ωB97M-V//ωB97X-D3(BJ) run on gas-phase dissociative ionization e⁻ + Zn(NHMe) → Zn⁺ + NHMe + 2 e⁻ (remark: not checked against measurements) finished: thermochemical threshold energy at 0 K = 10.04 eV
CCSD(T)//ωB97X-D3(BJ) run on gas-phase electron-impact dissociative ionization e + OsO2F2 → OsOF2⁺ + O + 2e (remark: not checked against measurements; some of this molecule's thresholds have a large triples correction) finished: thermochemical threshold energy at 0 K = 14.58 eV
r2SCAN-D4//ωB97X-D3(BJ) run on the gas-phase ion-pair formation e⁻ + tBuNH2 → (CH3)2CNH2⁺ + CH3⁻ + e⁻, parent molecule: tert-butylamine (remark: not checked against measurements) finished: thermochemical threshold energy at 0 K = 8.53 eV
PBE0-D3(BJ)//ωB97X-D3(BJ) run on the gas-phase dissociative electron attachment e⁻ + PH2(iPr) → PH(iPr) + H⁻ (remark: not checked against measurements) finished: thermochemical threshold energy at 0 K = 2.72 eV
B2GP-PLYP-D3(BJ)//ωB97X-D3(BJ) run on dissociative (e,2e) ionization of gas-phase Nb(SH)4 to SH⁺ and neutral Nb(SH)3 (remark: not checked against measurements) finished: thermochemical threshold energy at 0 K = 13.91 eV
B2GP-PLYP-D3(BJ)//ωB97X-D3(BJ) run on gas-phase dissociative electron attachment e⁻ + SiF3(SMe) → SiF3⁻ + SMe (remark: not checked against measurements) finished: thermochemical threshold energy at 0 K = 1.62 eV
PBE0-D3(BJ)//ωB97X-D3(BJ) run on gas-phase dissociative ionization e⁻ + ZrCpCl2 → ZrCpCl⁺ + Cl + 2 e⁻ (remark: not checked against measurements) finished: thermochemical threshold energy at 0 K = 11.37 eV
r2SCAN-D4//ωB97X-D3(BJ) run on gas-phase dissociative electron attachment e⁻ + Rh(Me-amd) → Rh + Me-amd⁻, Me-amd: N,N'-dimethylacetamidinato (remark: not checked against measurements; a ground state's spin is unsure; an atom's spin-orbit lowering may be too small) finished: thermochemical threshold energy at 0 K = 1.25 eV
r2SCAN-D4//ωB97X-D3(BJ) run on gas-phase dissociative electron attachment e⁻ + ZnMe(dmp) → ZnMe⁻ + dmp, dmp: 3-dimethylaminopropyl (remark: not checked against measurements) finished: thermochemical threshold energy at 0 K = 2.39 eV
B2GP-PLYP-D3(BJ)//ωB97X-D3(BJ) run on loss of O⁻ from BrNO on gas-phase electron attachment to leave neutral NBr (remark: not checked against measurements) finished: thermochemical threshold energy at 0 K = 4.01 eV
CCSD(T)//ωB97X-D3(BJ) run on reaction SeOBr(g) + e⁻ → SeBr⁻(g) + O(g) (remark: not checked against measurements) finished: thermochemical threshold energy at 0 K = 1.36 eV
ωB97M-V//ωB97X-D3(BJ) run on loss of Br⁻ from SbClBr on gas-phase electron attachment to leave neutral SbCl (remark: not checked against measurements) finished: thermochemical threshold energy at 0 K = -0.62 eV
B2GP-PLYP-D3(BJ)//ωB97X-D3(BJ) run on gas-phase electron-impact dissociative ionization e + CF3OCHF2 → CF3OCF2⁺ + H + 2e, parent molecule: difluoromethyl trifluoromethyl ether (remark: this method's mean absolute error is over its lab check's limit) finished: thermochemical threshold energy at 0 K = 12.50 eV
ωB97M-V//ωB97X-D3(BJ) run on reaction Ni(C2H4)(CO)2(g) + e⁻ → Ni(C2H4)(CO)⁻(g) + CO(g) (remark: not checked against measurements; the double hybrid and the other functionals disagree) finished: thermochemical threshold energy at 0 K = 1.12 eV
PBE0-D3(BJ)//ωB97X-D3(BJ) run on gas-phase reaction e + RuBr3 → RuBr2 + Br⁺ + 2e (remark: not checked against measurements) finished: thermochemical threshold energy at 0 K = 13.79 eV
CCSD(T)//ωB97X-D3(BJ) run on gas-phase reaction e + CH2F → CH2 + F⁺ + 2e (remark: not checked against measurements) finished: thermochemical threshold energy at 0 K = 22.41 eV
r2SCAN-D4//ωB97X-D3(BJ) run on reaction InH(OH)2(g) + e⁻ → InH(OH)⁻(g) + OH(g) (remark: not checked against measurements) finished: thermochemical threshold energy at 0 K = 1.96 eV
ωB97M-V//ωB97X-D3(BJ) run on gas-phase dissociative ionization e⁻ + InBr3(py) → InBr2(py)⁺ + Br + 2 e⁻, py: pyridine (remark: not checked against measurements) finished: thermochemical threshold energy at 0 K = 9.74 eV
CCSD(T)//ωB97X-D3(BJ) run on gas-phase electron-impact dissociative ionization e + ClNO → NCl⁺ + O + 2e (remark: not checked against measurements) finished: thermochemical threshold energy at 0 K = 16.03 eV
r2SCAN-D4//ωB97X-D3(BJ) run on the gas-phase dissociative ionization e⁻ + MoO(OMe) → MoO⁺ + OCH3 + 2 e⁻ (remark: not checked against measurements; a ground state's spin is unsure) finished: thermochemical threshold energy at 0 K = 12.03 eV
CCSD(T)//ωB97X-D3(BJ) run on the gas-phase dissociative electron attachment e⁻ + MgH(tBu) → MgH⁻ + tBu (remark: not checked against measurements) finished: thermochemical threshold energy at 0 K = 1.27 eV
B2GP-PLYP-D3(BJ)//ωB97X-D3(BJ) run on electron-induced dipolar dissociation of gaseous CrOF into F⁻ and CrO⁺ (remark: not checked against measurements; spin-contaminated) finished: thermochemical threshold energy at 0 K = 10.60 eV
B2GP-PLYP-D3(BJ)//ωB97X-D3(BJ) run on gas-phase dissociative ionization e⁻ + ZnEt2(PMe3) → ZnEt2 + PMe3⁺ + 2 e⁻ (remark: not checked against measurements) finished: thermochemical threshold energy at 0 K = 8.06 eV
CCSD(T)//ωB97X-D3(BJ) run on gas-phase dissociative ionization e⁻ + MoMeF3 → MoF3 + CH3⁺ + 2 e⁻ (remark: not checked against measurements) finished: thermochemical threshold energy at 0 K = 12.05 eV